Formula	Space group	System	Functional	Remark	Result
C$_{15}$H$_{10}$O$_2$	P$\bar{1}$	under an applied pressure of 2 GPa	HSE06+D3(BJ)	-	computed E$_g$ 2.33 eV
B20 manganese monogermanide	-	parallel spins	PBEsol	-	cell volume per atom 12.8 Å^3/atom
GeSi$_5$	P$\bar{3}$m1	-	WC	-	cell volume per atom 20.5 Å^3/atom
CrTa$_4$NbGe$_6$	P2/m	-	HISS	-	net spin moment 0.25 μ_B/atom
VNb2WSe8	Pmm2	-	rVV10	doubtful	net spin moment 0.16 μ_B/atom
A15 Cr$_3$Rh	Pm$\bar{3}$n	biaxially strained by -0.5% in the (001) plane	LDA	-	average DOS within approximately ±0.2 eV of the Fermi level 1.625 states/eV per atom
Ag$_2$MnSiSSe$_3$	Cm	-	PBEsol	-	minimum optical phonon frequency ω$_{min}$ at the Γ point (imaginary modes negative) 34.54 cm⁻¹
MgV2O5	Cmcm	-	HSE12	-	largest atomic spin magnetic moment 1.039 Bohr magnetons